Task: estimate the r2SCAN result for La$_{3}$Tl (Pm$\bar{3}$m, no. 221).
Answer: formation energy -0.3 eV/atom

Task: estimate the mBEEF result for PtNi$_{3}$Ge$_{2}$ (P4mm, no. 99).
Answer: formation energy -0.4 eV/atom

Q: What does PBEsol give for Mg$_{2}$Ga$_{2}$Sn$_{3}$ (P$\bar{1}$, no. 2)?
A: The formation energy is 0.0 eV/atom.

Q: What does r2SCAN give for Hg$_{3}$SSe$_{2}$ (P3m1, no. 156) (remark: doubtful)?
A: The formation energy is -0.2 eV/atom.